When the coincidence interface of Cu(111) with N-terminated wurtzite AlN(000-1) (matched at 13:9 surface cells, rotated by 13.9°, AlN strained by -2.2% and -2.2%) is calculated with RPBE (remark: not checked against measurements; an idealized interface; the clean interface may be only metastable), the W_sep, cleavage plane in Cu behind its interfacial layer is 2.47 J/m^2.